| Compound | Symmetry | Theory | Calculated smallest vertical gap relative to the band gap Eg, both from DD-RSH-CAM [eV] |
|---|---|---|---|
| monoclinic BiCuO2 | P21/m, no. 11 | DD-RSH-CAM with spin-orbit coupling | 0.32 |
| rhombohedral PbHfO3 | R3c, no. 161 | DD-RSH-CAM with spin-orbit coupling | 0.00 |
| rutile SnO2 | P42/mnm | DD-RSH-CAM with spin-orbit coupling | 0.00 |
| chalcopyrite BeSiN2 | - | DD-RSH-CAM | 0.00 |
| tetragonal ZrSn2O6 | P42/mnm, no. 136 | DD-RSH-CAM with spin-orbit coupling | 0.00 |
| trigonal Ga3AsSe2 | P3m1, no. 156 | DD-RSH-CAM with spin-orbit coupling | 0.00 |
| monoclinic GaBO3 | P21, no. 4 | DD-RSH-CAM with spin-orbit coupling | 0.10 |
| rhombohedral RaTiO3 | R3m, no. 160 | DD-RSH-CAM with spin-orbit coupling | 0.14 |
| orthorhombic LiAl2PS2 | Pnnm, no. 58 | DD-RSH-CAM | 0.10 |
| monoclinic TiNbO3N | P21, no. 4 | DD-RSH-CAM with spin-orbit coupling | 0.15 |
| cubic spinel Zn2GeO4 | - | DD-RSH-CAM with spin-orbit coupling | 0.00 |
| cubic Bi4Ti3O12 | I-43d, no. 220 | DD-RSH-CAM with spin-orbit coupling | 0.28 |
| trigonal GaAl3N4 | P3m1, no. 156 | DD-RSH-CAM with spin-orbit coupling | 0.00 |
| tetragonal Ag2InAlSe4 | I-4, no. 82 | DD-RSH-CAM with spin-orbit coupling | 0.00 |
| monoclinic MgAl2SiN4 | Pc, no. 7 | DD-RSH-CAM | 0.06 |
| RbBiO2 | Pbcn | DD-RSH-CAM with spin-orbit coupling | 0.02 |